First-principles data

r2SCAN run on In4GaAlN6 [R3], neutral N vacancy (next to 1 Ga and 3 In), 24-atom cell, from the pure elements finished: E_f = 1.97 eV